DFT results

RS-DDH predicts that lanthanum scandium tantalum oxide (LaScTa2O8) (space group C2, no. 5) (-3% biaxial strain parallel to (100), zero out-of-plane strain) has a calculated direct band gap of 5.915 eV.
HSE06 gives ordered Mg0.75Zn0.25O (space group Cmmm, no. 65) (+3.6% biaxial strain parallel to (001), zero out-of-plane strain) a calculated direct band gap of 4.717 eV.
LDA predicts that ordered AlP0.5As0.5 (space group Pmc21, no. 26) (+0.5% axial strain in the [100] direction) has a calculated direct band gap of 1.638 eV.
HSE06 predicts that scandium aluminum nitride (ScAl2N3) (space group P3m1, no. 156) (at 8 GPa) has a calculated direct band gap of 4.295 eV.
r2SCAN predicts that NaCl-type barium monotelluride has a calculated direct band gap of 2.359 eV.
optB88-vdW gives ethenetetracarbonitrile (C6N4) (space group P21/c, no. 14) (at 1.5 GPa) a calculated direct band gap of 1.972 eV.
HISS predicts that triclinic CaGe2O5 (-2% (100) biaxial strain) has a calculated direct band gap of 6.338 eV, an energy difference ΔE with respect to the unstrained lattice of 9.282 meV per atom and an average in-plane normal stress (+ tensile, − compressive) of -6.743 GPa.
evGW0@r²SCAN predicts that Cd2HgZnS4 (space group R3m) (+3% uniaxial strain along [1-100]) has a calculated direct band gap of 1.476 eV.
PBEsol predicts that SnSTe (space group I212121, no. 24) (-1% axial strain in the [100] direction) has a calculated direct band gap of 0.487 eV.
DD-r²SCANH predicts that NaAl2S3I (space group Cm, no. 8) (-0.75% (001) biaxial strain) has a calculated direct band gap of 4.637 eV.
r2SCAN gives mercury(II) telluride (HgTe) (space group P3221, no. 154) (+1% (11-20) biaxial strain) a calculated direct band gap of 1.180 eV. Experimentally, unstrained HgTe (F-43m) has a band gap of 0.0 eV (300 K).
AM05 gives sodium lanthanum indium telluride (Na2LaInTe4) (space group P2/m, no. 10) (remark: doubtful: the gap is so narrow that the bands may be crossed or inverted) a calculated direct band gap of 0.015 eV.